Computed values

r²SCAN predicts that Sb on the Nb site in cubic perovskite BaNbO3 (1/8 substitution) has a unit-cell edge length a of 4.141 Å, an average distance from the impurity site to the 6 nearest atoms of 2.196 Å and a relative change in mean atomic volume of 3.060 %.

r²SCAN predicts that Y2NiZnO6(11-20) in R-3 (8.1 Å slab) has a surface energy per unit area of 1.34 J m-2.